First-principles data

At the DFT-PBEsol level, the open step (edge ∥ [11-2]) on the (111) surface (N termination) of cubic TiN (space group #225) (monolayer-high unreconstructed step from the (7 11 9) vicinal surface, terrace width 13.4 Å, second most stable edge termination in PBEsol for μ midway between the elemental limits, lowest-coordinated edge atom N (CN 2), stoichiometric) (remark: the same calculation in r2SCAN+rVV10 missed its lab check; may include a rearrangement that the flat terrace's cell can't make; the unreconstructed terrace may be unstable against steps) shows a step formation energy per period of 963 meV and a step formation energy per length of 186.8 meV/Å.